First-principles data

formula & symmetry & case & functional & remark & result \\
\hline
tetragonal TiO2 (titanium dioxide) & No. 136 & [10-1](101) slip, between atomic planes 0.76 Å apart & PBEsol on r²SCAN geometries & not checked against measurements; the crystal is soft or unstable, so it depends on the cell's height & γus (normal relaxation only) 2017 mJ/m² \\
the reaction Mo(CH2CHCH2)* → Mo* + CH2CHCH2* on Mo(111) & - & - & harmonic transition-state theory on rev-vdW-DF2 & this method missed its lab check on barriers & log10 of the forward rate coefficient in s⁻¹ at 200 °C 6.8; log10 of the forward rate coefficient in s⁻¹ at 300 °C 7.9; log10 of the forward rate coefficient in s⁻¹ at 400 °C 8.7; log10 of the reverse rate coefficient in s⁻¹ per surface site at 300 °C, for unit coverages of the reacting species 9.9 \\
amorphous indium gallium zinc oxide with an atomic ratio of In:Ga:Zn = 4:1:1 & - & O atom (bonded to 2 In and 2 Zn; 3.85 Å from the defect) at interstitial H (charge -1; as a hydroxyl; nearest metals Ga at 2.3 Å, In at 2.4 Å, In at 2.6 Å, Zn at 2.7 Å and In at 2.7 Å) & DFT (r2SCAN) & not checked against measurements; a learned potential made the glass; metals trap two of the electrons, and in HSE06 such forms are almost never as stable as charge +1; without the cell's charged background, about 0.2 eV higher per unit of positive charge; with the core hole its sign may differ & O 1s BE shift (initial state only) vs. mean O BE of the defect-free film -0.27 eV; initial-state chemical shift of the O 1s XPS binding energy from the same atom's defect-free value -0.24 eV \\
C(0001) (graphite) & - & one impact of a neutral 5 eV Ar atom, incident at 45° from the normal, on a line that passes 1.90 Å from C at the top and 1.47 Å from C at the top, slab at 0 K & r²SCAN molecular dynamics & not checked against measurements; one trajectory, not a mean & no. of slab bonds still broken at the end 0.00 \\
low-density a-InGaZnO4 model with ρ = 5.24 g·cm⁻³ & - & 24 In atoms, defect-free, quenched sample 7 & DFT (r2SCAN) & not checked against measurements; a learned potential made the glass & width (standard deviation) of the distribution of initial-state 1s shifts over indium atoms 0.27 eV; most negative In 1s core-level binding-energy shift from the average (initial-state approximation) -0.60 eV; maximum initial-state In 1s binding-energy shift relative to the mean over these atoms 0.47 eV \\
clean W(110) & - & reaction AlMe2(OiPr) → AlC4H10O* + CH3* (AlMe2(OiPr) = isopropoxodimethylaluminium) at a full inhibitor layer of aniline (bound by aniline → C6H6N* + ½ H2; 2.0 per nm²), 1.48 nm² cell, gas at 10 Pa & transition-state theory on optB88-vdW//r²SCAN+rVV10 & not checked against measurements; a higher saddle may lie on the way; the product can fall back, so it assumes a further step that takes 1 s; with estimated vibrations & log10 of the net rate per site in s⁻¹ at 150 °C, ignoring competing reactions 0.9; log10 of the net rate per site in s⁻¹ at 250 °C, ignoring competing reactions -0.7; log10 of the net rate per site in s⁻¹ at 350 °C, ignoring competing reactions -3.1 \\
Si(100)-(2×1):H (one H on each dimer atom) with 3.4 H per nm² replaced by Br & - & removal of one surface atom as SiBr4(g), 1.18 nm² cell & r²SCAN+rVV10 & not checked against measurements; an upper bound & minimum removal energy over the sites sampled, any ligands coming from the surface 7.03 eV \\
NiCl adsorption on Ni-terminated δ-Ni2Si(100), axes ordered b < a < c & - & - & rev-vdW-DF2 & this method missed its lab check & formation energy E_f with respect to solid nickel and gaseous HCl and H2 -1.35 eV \\